When MgRuGa (Cmcm) is calculated with DFT (r2SCAN), the calculated band gap is 0.00 eV.

We ran DFT (r2SCAN) on Ti2CoIr9 (P4/mmm) and found that its bulk modulus is 320 GPa.

When TiAu3Zn (C2/m) is calculated with DFT (r2SCAN), the quadrupole coupling size (Zn) is 5.91 MHz and the highest NQR line (Zn) is 1.75 MHz.

When Ba2GeTe5 (Cm) is calculated with r2SCAN+rVV10, the distance to the next valence band is 0.70 eV.

When BaCN2 (Pnma) is calculated with DFT (r2SCAN), the electron density of states mass is 0.72 m_e, the effective density of conduction states at 300 K is 1.5e+19 per cm³, the distance to the next conduction band is 0.24 eV, the hole mass is 1.6 m_e, the hole density of states mass is 4.4 m_e and the effective density of valence states at 300 K is 2.3e+20 per cm³.

When Pa2O2Se2S (R-3m) is calculated with r2SCAN+rVV10, the mean Bader basin volume (Pa) is 17.1 Å³, the mean Bader basin volume (O) is 10.4 Å³, the mean Bader basin volume (Se) is 30.0 Å³ and the mean Bader basin volume (S) is 23.3 Å³.

We ran DFT (r2SCAN) on LaGaF6 (R-3m) and found that its quadrupole coupling size (Ga) is 8.90 MHz, its highest NQR line (Ga) is 4.45 MHz, its field gradient Vzz (F) is -7.94 ×10²¹ V/m² and its field gradient's asymmetry (F) is 0.99.

We ran DFT (r2SCAN) on Ag3Au12Zn (P4/mmm) and found that its states at the Fermi level is 0.27 per eV per atom.

When Hg3Se2Cl2 (I213) is calculated with r2SCAN+rVV10, the mean Bader charge (Hg) is 0.58 e, the mean Bader charge (Se) is -0.22 e and the mean Bader charge (Cl) is -0.65 e.

When BaCaPd2In2 (P-3m1) is calculated with DFT (r2SCAN), the electrons per atom (filled shells, In 5p) is 2.4 and the band centre from the Fermi level (filled shells, In 5p) is -2.00 eV.

When CeSn3 (Pm-3m) is calculated with DFT (r2SCAN), the plasma frequency is 6.38 eV, the rms Fermi velocity is 7.62 ×10⁵ m/s, the resistivity times mean free path is 10.5 ×10⁻¹⁶ Ω m² and the spin polarisation of current is -28 %.

We ran hybrid DFT (HSE06) on Na2TlCrBr6 (R3) and found that its calculated band gap is 2.42 eV.

When K2ThBr6 (P21/c) is calculated with r2SCAN+rVV10, the hole mass (at 11° from the normal to the ab plane) is 3.0 m_e, the hole mass (along b) is 19 m_e and the hole mass (at 11° from a) is 32 m_e.

We ran hybrid DFT (HSE06) on La6SiSe3S2 (C2/m) and found that its calculated band gap is 0.00 eV.

We ran r2SCAN+rVV10 shifted to the HSE06 gap on NbPS6 (I41/acd) and found that its refractive index at 589 nm (across c) is 2.76 and its refractive index at 589 nm (along c) is 2.83.

When Zr6C2NSe3 (C2/m) is calculated with DFT (r2SCAN), the states at the Fermi level per eV per atom of its element (Zr 4d) is 1.01, the states at the Fermi level per eV per atom of its element (C 2p) is 0.033, the states at the Fermi level per eV per atom of its element (N 2p) is 0.034 and the states at the Fermi level per eV per atom of its element (Se 4p) is 0.14.